Simulation summary

Calculations on Na2BiInBr6 (space group R3, #146) with r²SCAN shifted to the HSE06 gap + SOC yield a calculated absorption onset energy minus bandgap of 0.03 eV, a photon energy at which the direct absorption coefficient reaches 10 μm⁻¹ of 2.28 eV, a direct contribution to the absorption coefficient at 589 nm of 3.4 per μm and a theoretical maximum power conversion efficiency of a 0.5 μm thick solar cell from direct absorption of 20.4 %.

With r²SCAN+rVV10, we obtain for SmAm4Se5 (space group R-3m) (remark: 4f levels left out) a calculated energy band gap of 0.0 eV.

Calculations on 4H(b)-TaSe2 with r²SCAN+rVV10 yield a stiffness matrix element C11 of 161 GPa, a stiffness matrix element C12 of 43.2 GPa, a stiffness matrix element C13 of 11.8 GPa, a stiffness matrix element C33 of 43.9 GPa and a stiffness matrix element C44 of 14.1 GPa.

With r2SCAN meta-GGA, we obtain for Y4Ir7Sn6 (space group Im-3m, #229) a stiffness matrix element C11 of 269 GPa, a stiffness matrix element C12 of 91.6 GPa and a stiffness matrix element C44 of 89.5 GPa.

With r2SCAN meta-GGA, we obtain for Sc4SnGeN (space group Cmcm) a net spin moment of 0.1 μ_B/atom.

With r2SCAN meta-GGA, we obtain for Zr3Ti3Ga2Si (space group P-62m) an average volume per atom of 18 Å³/atom.

With r2SCAN meta-GGA, we obtain for Y3Pt2Ga7 (space group Cmmm, #65) an ε″ (interband, 3 eV) of 9.7 and an ε″ (interband, 5 eV) of 9.7.

Calculations on MnPaPu2O8 (space group P-1, #2) with r2SCAN meta-GGA yield a conduction-band effective mass at 5° to the b direction of 5.1 m₀ and an electron effective mass along a direction 12° from [10−1] of 23 m₀.